Simulation summary

compound	symmetry	case	method	remark	result
orthorhombic Ca$_{4}$Pt$_{4}$AlCd	Pmmm	-	DFT-PBEsol	-	volume 21 Å³ per atom
tetragonal Ti$_{2}$NbCu$_{12}$	I4/m	-	DFT-PBEsol	-	density of states within about 0.4 eV of the Fermi level 0.576 states/eV per atom
cubic CoPt$_{7}$	Fm$\bar{3}$m	-	DFT-PBEsol	without LO-TO splitting	top optical phonon 211 cm⁻¹
tetragonal CrCu$_{2}$ZnN	P4/mmm	-4.5% equibiaxial strain in (001), other strain components zero	DFT-r2SCAN	-	density of states within about 0.2 eV of the Fermi level 0.339 states/eV per atom; spin polarisation near the Fermi level 2.18 %; largest spin moment on one atom 2.639 μB
tetragonal NS$_{2}$	P4$_{2}$nm	at 2 GPa	HSE06+D3(BJ)	-	calculated band gap 1.9 eV
RaCrS2	P4/nmm	no spin	DFT-r2SCAN	-	volume 23 Å³ per atom
orthorhombic CrMoB$_{2}$	Amm2	-	optB88-vdW	-	density of states within about 0.2 eV of the Fermi level 0.582 states/eV per atom; mean Fermi velocity 4.083 10⁵ m/s
Ba2BiSb3Se8	Cm	-	HSE06+D3(BJ)	-	calculated smallest direct gap 1.041 eV